Calculated properties

Task: estimate the PBEsol on r2SCAN+rVV10 geometries result for an isolated slab with 8 metal-atom layers built from bulk P42/nmc HfO₂ in the (112) orientation (Miller indices referred to a 3.6 × 3.6 × 5.2 Å cell, 1 NH₃ adsorbed per 36 Å² surface cell on each side) (remark: not checked against measurements; it may have no barrier to the lower form; only metastable).
Answer: surface formation energy (mean of both faces, relative to the crystal and free NH3 at 0 K) 0.95 J/m2, energy with respect to the bulk monoclinic (P21/c) phase and isolated NH₃ at 0 K 404.2 meV per cation and adsorption energy per NH₃ relative to the bare film (negative if favorable) -1.712 eV

Task: estimate the HSE06 on r2SCAN+rVV10 geometries result for a freestanding anatase-phase (I41/amd) TiO₂ nanosheet with (100) faces and 4 cation layers (uncovered surfaces) (remark: not checked against measurements).
Answer: surface formation energy (mean of both faces) 0.63 J/m2 and abs(E_vac(top face) − E_vac(bottom face)) 0.00 eV

Task: estimate the HSE06 on r2SCAN+rVV10 geometries result for an M-phase (P21/c) Hf₀.₅Zr₀.₅O₂ (-111) film with 3 layers of metal ions and vacuum on both sides (ordered in alternate Hf and Zr planes, lattice relaxed in the film plane, areas from the initial cut, zero adsorbate coverage) (remark: not checked against measurements).
Answer: surface formation energy (mean of both faces) 1.03 J/m2, energy with respect to the bulk monoclinic (P21/c) phase 471.9 meV per cation and abs(E_vac(top face) − E_vac(bottom face)) 0.00 eV

Q: What does PBEsol on r2SCAN+rVV10 geometries give for a free-standing (001) film of 2 cation layers cut from polar orthorhombic (Pca21) ZrO2 (polar axis c, with 1 × (OH⁻ added on the positive face and H⁺ added on the negative face) per 27 Å² cell) (remark: not checked against measurements; it may have no barrier to the lower form; only metastable)?
A: The surface formation energy (mean of both faces, relative to the crystal and free H2O at 0 K) is 1.04 J/m2 and the energy with respect to the bulk monoclinic (P21/c) phase and isolated H₂O at 0 K is 919.0 meV per cation.

Task: estimate the optB88-vdW//rev-vdW-DF2 result for the (110) facet of Mo₃Al (#223) (outer planes as cut: Mo2/Mo2/Al2/Mo2 at depths of 0.0/0.9/1.8/2.6 Å) (remark: not checked against measurements).
Answer: surface formation energy (at mid-range chemical potentials) 3.52 J/m2